{"formula": "Ga5 Ta6", "sg": "P63/mmc, hexagonal", "case": "substitutional Cd impurity at the Ga site (next to 8 Ta), 1-in-20 replacement", "xc": "DFT-r2SCAN", "density of electronic states g(E) within roughly 0.4 eV on either side of the Fermi level [states/eV per atom]": 0.417}
{"formula": "B1 C1 Pd1 Y1", "sg": "P4/nmm, tetragonal", "case": "(100) facet, 9.3 Å thin film", "xc": "DFT-r2SCAN", "density of electronic states g(E) within roughly 0.2 eV on either side of the Fermi level [states/eV per atom]": 0.215}
{"formula": "Mo5 Ta1", "sg": "P-3m1, trigonal", "xc": "DFT-PBEsol", "stiffness matrix element C33 [GPa]": 404.0, "stiffness matrix element C44 [GPa]": 136.6, "Voigt-Reuss-Hill Poisson ratio ν_VRH": 0.309, "polycrystalline longitudinal sound velocity [km/s]": 6.035, "polycrystalline transverse sound velocity [km/s]": 3.174, "θ_D from the mean sound velocity [K]": 422.3}
{"formula": "Al1 Ca6 Zn1", "sg": "C2/m, monoclinic", "case": "neutral Ca on the Zn site, 32-atom supercell, referenced to the pure elements", "xc": "PET-OMAD-S (machine-learned potential)", "formation energy E_f [eV]": 0.6}
{"formula": "Ag1 Ga1 Se3 Zn1", "sg": "Cm, monoclinic", "xc": "DFT-r2SCAN", "ΔH_f [eV per atom]": -0.6}
{"formula": "K3WO3F3", "sg": "R3", "xc": "DFT-r2SCAN", "a-axis lattice constant [Å]": 6.230, "c-axis length [Å]": 15.25}
{"formula": "As2 Nb1", "sg": "C2/m, monoclinic", "case": "substitutional Zn impurity at the As site (8-fold site), 1-in-24 replacement", "xc": "DFT-HSE06", "calculated HOMO-LUMO gap [eV]": 0.000}
{"formula": "Fe4CoPd2Ni", "sg": "P4/mmm", "xc": "DFT-PBEsol", "density of electronic states g(E) within roughly 0.4 eV on either side of the Fermi level [states/eV per atom]": 0.957, "electron spin polarization in an energy window around E_F [%]": -42.63, "largest single-site spin moment (m_max) [μB]": 2.753}
{"formula": "Ca1 Si4 Sr1", "sg": "I-4m2, tetragonal", "case": "(100) facet, 8.6 Å thin film", "xc": "r2SCAN+SOC", "work function φ [eV]": 3.2}
{"formula": "ZrCuGa", "sg": "P-6m2", "case": "neutral Ga-on-Zr antisite (site 2 of 2), 36-atom cell, from the pure elements", "xc": "SevenNet-l3i5 (machine-learned potential)", "formation energy E_f [eV]": 1.1}
{"formula": "Mo2 S7 Se3 W3", "sg": "Cm, monoclinic", "case": "ultrathin sheet, 1 layer thick", "xc": "DFT-r2SCAN", "calculated min. direct gap [eV]": 1.791}
{"formula": "Pd1 Si1 Zr1", "sg": "Pnma, orthorhombic", "case": "neutral Zr-site vacancy, 24-atom host supercell", "xc": "r2SCAN+SOC", "calculated HOMO-LUMO gap [eV]": 0.000}
{"formula": "Au2 Rh1 Sc1", "sg": "P4/mmm, tetragonal", "xc": "DFT-r2SCAN", "density of electronic states g(E) within roughly 0.4 eV on either side of the Fermi level [states/eV per atom]": 0.166}
{"formula": "Cr1 Ir5", "sg": "Cmmm, orthorhombic", "xc": "PBEsol+DMFT", "largest lasting magnetic moment of any d shell in the paramagnetic regime [μB]": 0.669, "largest instantaneous d-shell magnetic moment [μB]": 2.118}
{"formula": "Al3 Ir1 Rh2", "sg": "P4/mmm, tetragonal", "xc": "MS-B86bl", "density of electronic states g(E) within roughly 0.4 eV on either side of the Fermi level [states/eV per atom]": 0.295}
{"formula": "Mn1 Ni4 Pd1", "sg": "F-43m, cubic", "case": "neutral N interstitial defect, 24-atom host supercell", "xc": "DFT-HSE06", "largest single-site spin moment (m_max) [μB]": 4.218}